Ba2Au6MgTl5 (No. 6); AM05; density of electronic states g(E) within roughly 0.4 eV on either side of the Fermi level 0.411 states/eV per atom
ordered Mg0.5Cd0.5Te (No. 164); WC; density of electronic states g(E) within roughly 0.4 eV on either side of the Fermi level 0.185 states/eV per atom
VSn3SSe7 (No. 156); r²SCAN+D3(BJ)+SOC; density of electronic states g(E) within roughly 0.4 eV on either side of the Fermi level 0.258 states/eV per atom; maximum site-projected spin moment 1.641 μB; maximum absolute site-resolved orbital moment m_orb 0.043 μB
MnTiVSe4 (No. 8), parallel spin configuration; GGA-PBEsol; density of electronic states g(E) within roughly 0.4 eV on either side of the Fermi level 0.731 states/eV per atom; spin polarization near EF 0.39 %; maximum site-projected spin moment 3.467 μB
Nb4Mn4Ni4Tl3Ga (No. 215); HSE (remark: not the ground state); density of electronic states g(E) within roughly 0.4 eV on either side of the Fermi level 0.569 states/eV per atom; spin polarization near EF -59.19 %; maximum site-projected spin moment 4.109 μB
SrNiPdGaSi (Pma2); GGA-PBEsol; density of electronic states g(E) within roughly 0.4 eV on either side of the Fermi level 0.607 states/eV per atom
C3H6N10Te3 (No. 1), at 2 gigapascals; rVV10; density of electronic states g(E) within roughly 0.4 eV on either side of the Fermi level 0.152 states/eV per atom
Pt4Rh2NiAl7 (No. 12); DFT-LDA; density of electronic states g(E) within roughly 0.4 eV on either side of the Fermi level 0.413 states/eV per atom
Fe2Pd3Au (No. 123), ferromagnetic order; OFR2; density of electronic states g(E) within roughly 0.4 eV on either side of the Fermi level 0.693 states/eV per atom; spin polarization near EF -55.85 %; maximum site-projected spin moment 3.040 μB
TaV3Ir2Co4 (Amm2); GGA-PBEsol; density of electronic states g(E) within roughly 0.4 eV on either side of the Fermi level 0.955 states/eV per atom
Mn5Au7 (No. 12); r²SCAN; density of electronic states g(E) within roughly 0.4 eV on either side of the Fermi level 0.386 states/eV per atom; spin polarization near EF -29.11 %; maximum site-projected spin moment 4.188 μB
YTaN2 (No. 194); r²SCAN; density of electronic states g(E) within roughly 0.4 eV on either side of the Fermi level 0.035 states/eV per atom